Ge4NiPd2 (R-3m, #166)
functional: DFT-r2SCAN
formation energy per atom: -0.2 eV atom⁻¹

Au2CuIn4 (R-3m, #166)
functional: AM05
remark: doubtful: it includes the strain energy of another functional's geometry
formation energy per atom: -0.1 eV atom⁻¹

LiO3Ta (Cmmm, #65)
functional: DFT (LDA)
remark: doubtful: it includes the strain energy of another functional's geometry
formation energy per atom: -2.9 eV atom⁻¹
experiment: LiO3Ta (hexagonal, R3c): formation enthalpy = -1419.2 kJ/mol (298 K)

HfZrN2O (I4mm)
functional: DFT (LDA)
remark: doubtful: it includes the strain energy of another functional's geometry
formation energy per atom: -2.5 eV atom⁻¹

N3WY (R3c, #161)
functional: SCAN
remark: doubtful: it includes the strain energy of another functional's geometry
formation energy per atom: -1.2 eV atom⁻¹

Co4Pt2Ni2AlSi3 (Fmm2)
functional: PET-OMat-S (machine-learned potential)
formation energy per atom: -0.3 eV atom⁻¹

HfPt2Se4Te2 (P-3m1, #164)
functional: DFT-PBEsol
remark: doubtful: it includes the strain energy of another functional's geometry
formation energy per atom: -0.7 eV atom⁻¹

NbMoNiAl (F-43m)
functional: DFT-r2SCAN
formation energy per atom: -0.1 eV atom⁻¹

Hg6MgTe7 (R3m, #160)
functional: r²SCAN-L
remark: doubtful: it includes the strain energy of another functional's geometry
formation energy per atom: -0.2 eV atom⁻¹

CaCuGaPd (R3m, #160)
functional: DFT-r2SCAN
formation energy per atom: -0.5 eV atom⁻¹

ZnCd2Al2Se6 (P1)
functional: DFT-PBEsol
formation energy per atom: -0.7 eV atom⁻¹

Cd2Pb2SeTe3 (R3m)
functional: SCAN
remark: doubtful: it includes the strain energy of another functional's geometry
formation energy per atom: -0.4 eV atom⁻¹